compound & space group & method & result \\
\hline
ScSbSe2Te & R3m & PBE+D3(BJ) & E_f -0.92 eV/atom \\
GaNbC2 & P63mc & RPBE & computed VBM–CBM gap 0.28 eV \\